{"formula": "Ir(111) (clean) vs. a-SiO2 (4.1 OH nm⁻²)", "case": "initial uptake of bis(cyclopentadienyl)ruthenium with no inhibitor, P_prec = 10 Pa", "xc": "transition-state theory on r2SCAN+rVV10 (no better than guessing on published processes)", "remark": "this method missed its lab check on sticking probabilities; first steps on ideal surfaces, not a film's selectivity; one patch of a glass that a learned potential made; the slab has a lower form; this approach missed its lab check on selectivity; uptake on Ir(111) may be too high", "base-10 logarithm of the uptake rate on Ir(111) relative to SiO2 at 150 °C": 18.2, "base-10 logarithm of the uptake rate on Ir(111) relative to SiO2 at 250 °C": 14.6, "base-10 logarithm of the uptake rate on Ir(111) relative to SiO2 at 350 °C": 12.2}